Computed values

SiO2(101) (α-cristobalite, 4.9 single silanols/nm²), band of the O-H stretch of weakly hydrogen-bonded OH bonded to Si (the lower in wavenumber of 2 such; one mode per cell) at the reacting site before the step O-H* + InMe3 → O-InMe2* + CH4, 1.6 nm² cell by r²SCAN+rVV10 (remark: such values missed their lab check in r2SCAN+rVV10) => harmonic frequency 3697 cm⁻¹, harmonic frequency with H replaced by D 2693 cm⁻¹